Simulation summary

gaseous Co(SiCl3)(CO)4, name: tetracarbonyl(trichlorosilyl)cobalt by ωB97M-V//ωB97X-D3(BJ) => cobalt 3d content of the orbital containing the added electron in the relaxed negative ion 31 %, carbon 2p content of the orbital containing the added electron in the relaxed negative ion 24 %, oxygen 2p content of the orbital containing the added electron in the relaxed negative ion 14 %, carbon 2s content of the orbital containing the added electron in the relaxed negative ion 10 %, silicon 3s content of the orbital containing the added electron in the relaxed negative ion 8 %, chlorine 3p content of the orbital containing the added electron in the relaxed negative ion 5 %
gaseous Co(SiH3)(CO)2, name: dicarbonyl(silyl)cobalt by ωB97M-V//ωB97X-D3(BJ) => cobalt 3d content of the orbital containing the added electron in the relaxed negative ion 34 %, carbon 2p content of the orbital containing the added electron in the relaxed negative ion 29 %, oxygen 2p content of the orbital containing the added electron in the relaxed negative ion 15 %, silicon 3p content of the orbital containing the added electron in the relaxed negative ion 9 %, fraction of the excess-electron orbital not spanned by the occupied free-atom shells at the anion equilibrium geometry 5 %, RMS orbital radius of the additional electron in the relaxed negative ion 1.9 angstrom